Formula  System  Theory  Remark  Lattice constant a [Å]  Lattice constant b [Å]  Lattice constant c [Å]
Pca2₁ ZrO2 with 6.25% Y on cation sites, compensated by vacancies on 1.56% of O sites  (001) film, in-plane biaxial strain -3%, a single quasi-random Zr30Y2O63 configuration  r²SCAN  not checked against measurements  5.137  4.935  5.231